Simulation summary

At the hybrid DFT (HSE06) level, the (11-20) surface of CsRhSe2 [R3m] (7.8 Å film) shows an electron affinity χ of 2.32 eV. At the rev-vdW-DF2 level, a sheet of Sn2PtS4Se2 [Cm] (2 layers) (remark: doubtful) shows an electron affinity χ of 5.32 eV. According to hybrid DFT (HSE06), NaICl₂(10-10) surface [P6₃/mmc] (3.8 Å thick) has an electron affinity χ of 3.54 eV. According to rVV10, an atomically thin sheet of boron monoselenide [R3m] (1-layer) has an electron affinity χ of 3.14 eV. According to DFT (PBEsol), ZrAl₂PbO₆(11-20) surface [P-3m1] (5.2 Å thick) has an electron affinity χ of 2.92 eV. According to hybrid DFT (HSE06), the (110) surface of SrAsH [P21/m] (15.8 Å film) has an electron affinity χ of 2.55 eV. At the HSEsol level, the (001) surface of Bi2SSe2 [Pnma] (11.2 Å film) shows an electron affinity χ of 4.19 eV. According to r2SCAN+rVV10, an atomically thin sheet of H₃CdSI₃ [P1] (2-layer) (remark: doubtful) has an electron affinity χ of 2.99 eV. At the DFT-LDA level, CdMgSe₂(11-20) surface [R-3m] (7.9 Å thick) shows an electron affinity χ of 4.86 eV. At the PBEsol+D3(BJ) level, the (010) surface of Ga3PAs2 [Cc] (11.8 Å film) shows an electron affinity χ of 4.15 eV. At the DFT (r2SCAN) level, the (001) surface of rock-salt KBr [Fm-3m] (16.4 Å film) shows an electron affinity χ of 1.16 eV. Experimentally, KBr (Fm-3m) has an electron affinity of 0.5 eV (single crystal, from Ag vacuum threshold minus Ag contact barrier, internal photoemission threshold). According to hybrid DFT (HSE06), the (11-20) surface of Pb2SnS2Se [P-3m1] (8.4 Å film) has an electron affinity χ of 3.19 eV.